Within HISS, PdZn8 (I4/mmm) is found to have a calculated band gap of 0.0 eV. CoAlCl₆ (C2) was studied in GW (G0W0@r2SCAN), where its calculated band gap equals 3.9 eV. The (100) surface of Cd4SnSe5 (I4/mmm) (8.0 Å film) was studied in HSE06, where its calculated band gap equals 1.7 eV. the Co₂PdSi₂(1 0 0) surface (P4/mbm) (6.6 Å thick film) was studied in HSE06, where its calculated band gap equals 0.0 eV. Within HSE06, the (11-20) surface of Cd2SnS2Se (P3m1) (9.9 Å film) is found to have a calculated band gap of 0.9 eV. Within HSE06, the Ba₂EuReO₆(1 1 0) surface (Fm3̄m) (11.9 Å thick film) (remark: not the ground state; doubtful) is found to have a calculated band gap of 0.5 eV. A thin (112̄0)-oriented layer of Y₃C (with a thickness of about 7 Å) was studied in HISS+SOC, where its calculated band gap equals 0.0 eV. Within HISS+SOC, the SrRuNiSi₂(1 0 0) surface (I4̄m2) (6.0 Å thick film) is found to have a calculated band gap of 0.0 eV. Within HSE06, a thin (010)-oriented layer of ZrTaC₂ (with a thickness of about 9 Å) is found to have a calculated band gap of 0.0 eV. Hf₂PtPdGe₂ (Cm) was studied in HSEsol, where its calculated band gap equals 1.2 eV. Within HSEsol, Ti4SiBi2 (I4/mcm) is found to have a calculated band gap of 0.0 eV. Fe2InGa3Se8 (C2) was studied in r2SCAN (remark: doubtful: so small a gap may close between the k-points), where its calculated band gap equals 0.1 eV.